First-principles data

formula, space group, system, functional, remark, substitution energy [eV]
1T-titanium(IV) telluride, P3̄m1, "Se on the Te site, 1 of 18 replaced", PET-OMat-S (machine-learned potential), doubtful: it includes the strain energy of another functional's geometry, -0.60
RbBS₃, P2₁/c, "K on the Rb site, 1 of 8 replaced", DFT (PBEsol), doubtful: the cell isn't fully relaxed, 0.10
tin germanide Sn₅Ge₇, P3, "Mn on the Sn site (next to 1 Ge and 3 Sn), 1 of 15 replaced", r2SCAN meta-GGA, -, 1.01
T′-phase lanthanum copper oxide, -, "Re on the Cu site, 1 of 5 replaced", vdW-DF2, doubtful: it includes the strain energy of another functional's geometry, -1.33
Cu2Cr3TaS8, P2/m, "Ti substituting for Cr (site 2 of 2), 1 in 6", r2SCAN meta-GGA, not the ground state; doubtful: it includes the strain energy of another functional's geometry, -1.38
ordered Ga₀.₆₂₅Al₀.₃₇₅As₀.₈₇₅Sb₀.₁₂₅, Pm, "Sn on the Al site (site 1 of 3), 1 of 6 replaced", r²SCAN+SOC, doubtful: it includes the strain energy of another functional's geometry, 1.89
yttrium scandium gallium nitride Y₂Sc₂GaN₅, R3̄m, "In on the Sc site, 1 of 6 replaced", r2SCAN meta-GGA, -, 4.58
Ba3V2O8, R-3m, "H substituting for O (5-fold site), 1 in 16", r2SCAN meta-GGA, -, 4.88
Cu2HgSiSTe3, Cm, "Bi substituting for Hg, 1 in 4", DFT-LDA, doubtful: it includes the strain energy of another functional's geometry, 0.90
Nb-Au compound Nb₃Au₂, I4/mmm, "Ru on the Au site, 1 of 10 replaced", DFT (PBEsol), -, 0.61
Sb₂SSeTe, -, "Pb on the Sb site (site 4 of 6) in a sheet, 1 of 18 replaced", HSE06 hybrid DFT, "doubtful: the cells may differ in a second way, such as a distortion that only some of them made, so their differences needn't come from the stated change", -0.75
α-nickel(II) molybdate, -, "Be on the Ni site (site 1 of 2), 1 of 4 replaced", HSE06 hybrid DFT, doubtful: it includes the strain energy of another functional's geometry, -1.64